First-principles data

1. Ni2PtSb in P4/mmm: r2SCAN CIE L* 82, a* (CIELAB colour) 0.00, colour coordinate b* 8, colour coordinate C* (CIELAB) 8
2. TaCuAu2 in P4mm: r2SCAN CIE L* 79, a* (CIELAB colour) 5, colour coordinate b* 8, colour coordinate C* (CIELAB) 9
3. Zr3Ir2CuZnGa2 in Amm2: r2SCAN CIE L* 78, a* (CIELAB colour) 2, colour coordinate b* 1, colour coordinate C* (CIELAB) 2
4. Ba2Pd3AgGa4 in P-4m2, no. 115: r2SCAN CIE L* 87, a* (CIELAB colour) -7, colour coordinate b* 13, colour coordinate C* (CIELAB) 14
5. BaPdAuGa2 in P4/nmm, no. 129: r2SCAN CIE L* 86, a* (CIELAB colour) -2, colour coordinate b* 7, colour coordinate C* (CIELAB) 7
6. Ba2PdAgAl6 in R-3m, no. 166: r2SCAN CIE L* 79, a* (CIELAB colour) 0.00, colour coordinate b* -1, colour coordinate C* (CIELAB) 1
7. LaY2Ni3In3 in Amm2, no. 38: r2SCAN CIE L* 79, a* (CIELAB colour) 1, colour coordinate b* 4, colour coordinate C* (CIELAB) 4
8. V3Mn in Pm-3n, no. 223: r2SCAN CIE L* 83, a* (CIELAB colour) 0.00, colour coordinate b* 8, colour coordinate C* (CIELAB) 8
9. Zr2Rh4Pt2B in I4/mmm, no. 139: r2SCAN CIE L* 77, a* (CIELAB colour) 2, colour coordinate b* -5, colour coordinate C* (CIELAB) 6
10. Ca8Pd2Al in C2/m, no. 12: r2SCAN CIE L* 83, a* (CIELAB colour) -3, colour coordinate b* 10, colour coordinate C* (CIELAB) 10
11. Zr2RhIr3Si4 in P-4m2: r2SCAN CIE L* 75, a* (CIELAB colour) -3, colour coordinate b* 0.00, colour coordinate C* (CIELAB) 3
12. Fe5GaAl2 in I4/mmm, no. 139: r2SCAN CIE L* 76, a* (CIELAB colour) -1, colour coordinate b* 3, colour coordinate C* (CIELAB) 3
13. PrOs2B2 in Fddd, no. 70: r2SCAN CIE L* 77, a* (CIELAB colour) -3, colour coordinate b* 8, colour coordinate C* (CIELAB) 8
14. Pd2ZrSi in Cmcm: r2SCAN CIE L* 78, a* (CIELAB colour) -2, colour coordinate b* 2, colour coordinate C* (CIELAB) 3
15. ordered In0.5Al0.5 in P2_1/m, no. 11: r2SCAN CIE L* 97, a* (CIELAB colour) 0.00, colour coordinate b* -1, colour coordinate C* (CIELAB) 1
16. Ta6Mo2Os in C2/m, no. 12: r2SCAN CIE L* 79, a* (CIELAB colour) 1, colour coordinate b* 0.00, colour coordinate C* (CIELAB) 1
17. ZrNbSn in I4/mmm, no. 139: r2SCAN CIE L* 78, a* (CIELAB colour) 2, colour coordinate b* 4, colour coordinate C* (CIELAB) 4
18. Pt7SnSi2 in I4/mmm, no. 139: r2SCAN CIE L* 80, a* (CIELAB colour) -3, colour coordinate b* 3, colour coordinate C* (CIELAB) 4
19. TaPd7 in I4/mmm, no. 139: r2SCAN CIE L* 84, a* (CIELAB colour) 1, colour coordinate b* 4, colour coordinate C* (CIELAB) 4
20. Pd5GaAs in P4/mmm: r2SCAN CIE L* 85, a* (CIELAB colour) -1, colour coordinate b* 6, colour coordinate C* (CIELAB) 6
21. BaAu3In in Cmcm, no. 63: r2SCAN CIE L* 86, a* (CIELAB colour) -4, colour coordinate b* 11, colour coordinate C* (CIELAB) 12
22. Ti5W in P-62m, no. 189: r2SCAN CIE L* 82, a* (CIELAB colour) 3, colour coordinate b* 4, colour coordinate C* (CIELAB) 5
23. Pd3AgZn4 in Pmmm: r2SCAN CIE L* 84, a* (CIELAB colour) 4, colour coordinate b* 14, colour coordinate C* (CIELAB) 15
24. La3PdPt2 in R-3c, no. 167: r2SCAN CIE L* 71, a* (CIELAB colour) 6, colour coordinate b* 10, colour coordinate C* (CIELAB) 11